Simulation summary

| Formula | Symmetry | Theory | Result |
|---|---|---|---|
| UTlOBr₄ | C2/m | r2SCAN+rVV10 | net magnetization 0.0 μB per atom |
| U₂MgBa₃O₉ | P3̄m1 | r2SCAN+U | net magnetization 0.0 μB per atom |
| AuAg₃Hf₂ | P4mm | r²SCAN | largest sphere-integrated spin magnetic moment 0.21 μ_B |
| VTiF₆ | Fm3̄m | r2SCAN+U | mean atomic spin moment of vanadium including its induced spin density 3 μ_B |